r2SCAN+rVV10 run on AlSb (F-43m), interstitial B (remark: the guest may have taken a host atom's site) finished: r_min(B–Sb), charge state q = +1 = 2.38 angstrom